With r2SCAN meta-GGA, we obtain for CaGa4Pd6 [P-6m2] an intraband plasma frequency of 3.99 eV, a r.m.s. Fermi speed of 5.83 ×10⁵ m/s, a product of electrical resistivity ρ and carrier mean free path λ of 19.3 ×10⁻¹⁶ Ω m², a lowest Drude plasma frequency of 3.84 eV, a maximum Drude plasma frequency of 4.06 eV and a resistivity × MFP along the best axis of 19.2 ×10⁻¹⁶ Ω m². With r2SCAN meta-GGA, we obtain for Ag3Al4La2Mg [P-4m2] an average volume of lanthanum atoms by Bader partitioning of 24.0 Å3, an average volume of magnesium atoms by Bader partitioning of 7.5 Å3, an average volume of silver atoms by Bader partitioning of 30.2 Å3 and an average volume of aluminum atoms by Bader partitioning of 18.3 Å3. With r2SCAN+rVV10 shifted to the HSE06 gap, we obtain for phosphorus pentabromide [Pbcm] a static refractive index n(0) of 2.26, an electronic contribution to the dielectric constant of 5.13, a refractive index n (λ = 589 nm) of 2.55, a long-wavelength Δn of 0.088, a birefringence (λ = 589 nm) of 0.157 and a νd of 4.1. Calculations on Rb2SnTe4Th [P2/m] with r2SCAN+rVV10 yield a mean Bader charge on rubidium atoms of 0.78 e, a mean Bader charge on thorium atoms of 2.05 e, a mean Bader charge on tin atoms of 0.78 e and a mean Bader charge on tellurium atoms of -1.09 e. With r2SCAN meta-GGA, we obtain for LaPt2Au4 [I4/mmm] a Fermi-level density of states g(EF) in the presence of SOC of 0.43 per eV per atom. Calculations on PdPt3Zn [P21/m] with r2SCAN meta-GGA yield a cell volume per atom of 14.9 A^3/atom. Calculations on lanthanum oxycarbonate [Ama2] with r2SCAN meta-GGA yield a conduction-band effective mass of 1.50 m₀. With r2SCAN meta-GGA, we obtain for Ca2Ni2Zn [Immm] a λ_dip (reflectance) of 520 nm and a reflectance R(λ_dip) of 51 %. With r2SCAN+U, we obtain for Cr2O8UV [Cmmm] a hole effective mass along c of 1.5 m₀, a hole effective mass along b of 1.9 m₀ and a mh* (∥ a) of 4.5 m₀. Calculations on RbNa2MnBr6 [P1] with r2SCAN+U+rVV10 yield a fully spin-polarised energy range at the top of the valence band of 0.06 eV and an energy of the other spin channel's band edge above the conduction band minimum of 3.02 eV. With r2SCAN+rVV10, we obtain for C4H12Cl2PdS2 [P2_1/c] an average volume of palladium atoms by Bader partitioning of 19.7 Å3, an average volume of carbon atoms by Bader partitioning of 10.7 Å3, an average volume of hydrogen atoms by Bader partitioning of 6.0 Å3, an average volume of sulfur atoms by Bader partitioning of 19.8 Å3 and an average volume of chlorine atoms by Bader partitioning of 30.1 Å3. With HSE06 hybrid DFT, we obtain for Ba2Cd2P3 [C2/m] a theoretical min. direct gap of 0.88 eV and a theoretical band gap including spin-orbit coupling of 0.88 eV. Calculations on Ba4PdAg3 [Pmm2] with r2SCAN meta-GGA yield a ρλ along the worst axis of 43.2 ×10⁻¹⁶ Ω m². With r2SCAN+rVV10, we obtain for C2H5LiO2 [Pbca] a ratio of bulk to shear moduli (K/G) of 2.32, a longitudinal acoustic velocity of 4.64 km s⁻¹, a transverse speed of sound of 2.43 km s⁻¹, a mean acoustic wave velocity of 2.72 km s⁻¹, a T_Debye of 408 K and a minimum lattice thermal conductivity of 1.3 W/m·K. Calculations on K4S8UY3 [R-3m] with r2SCAN+rVV10 yield a m* of holes parallel to the (001) plane of 24 m₀. With r2SCAN meta-GGA, we obtain for Ca3Zn [Pnma] a N_3d(EF) of Ca in states/(eV·Ca atom) of 0.76 and a N_3d(EF) of Zn in states/(eV·Zn atom) of 0.004. With r2SCAN meta-GGA, we obtain for AlBa2Zn2 [C2/m] a λ_dip (reflectance) of 490 nm and a reflectance R(λ_dip) of 45 %. With r2SCAN meta-GGA, we obtain for Be12Cr [I4/mmm] an intraband plasma frequency of 4.39 eV, a r.m.s. Fermi speed of 5.69 ×10⁵ m/s, a product of electrical resistivity ρ and carrier mean free path λ of 16.1 ×10⁻¹⁶ Ω m², a lowest Drude plasma frequency of 3.85 eV, a maximum Drude plasma frequency of 5.31 eV and a resistivity × MFP along the best axis of 11.5 ×10⁻¹⁶ Ω m². With r2SCAN meta-GGA, we obtain for SnTi2 [Pnma] a mean Bader charge on titanium atoms of 0.78 e and a mean Bader charge on tin atoms of -1.56 e. With r2SCAN+rVV10, we obtain for AsCaSeY [R3m] a mean Bader charge on calcium atoms of 1.46 e, a mean Bader charge on yttrium atoms of 1.88 e, a mean Bader charge on arsenic atoms of -1.87 e and a mean Bader charge on selenium atoms of -1.47 e. Calculations on Ba3Mg2 [P-3m1] with r2SCAN meta-GGA yield a principal component of the electric field gradient at the magnesium site of 0.06 ×10²¹ V/m², a Mg-site field-gradient asymmetry parameter of 0.00, an absolute value of the nuclear quadrupole coupling constant of magnesium of 0.266 MHz and a highest NQR transition frequency for Mg of 0.080 MHz. With r2SCAN meta-GGA, we obtain for CoCrTa [Imma] a principal component of the electric field gradient at the tantalum site of -2.99 ×10²¹ V/m², a Ta-site field-gradient asymmetry parameter of 0.18, an absolute value of the nuclear quadrupole coupling constant of tantalum of 229 MHz, a highest NQR transition frequency for Ta of 49.0 MHz, a principal component of the electric field gradient at the chromium site of -1.77 ×10²¹ V/m² and a Cr-site field-gradient asymmetry parameter of 0.68. With r2SCAN meta-GGA, we obtain for BrCl2CuLi2 [Cmc2_1] an energy above the ground-state hull of 40 meV/atom, a cohesive energy of 3.30 eV atom⁻¹ and a crystal density of 2.97 g/cm³. Calculations on GaIn4Mg4 [I4/mmm] with r2SCAN meta-GGA yield an interband imaginary permittivity ε″ at 3 eV of 4.5 and an interband imaginary permittivity ε″ at 5 eV of 1.1.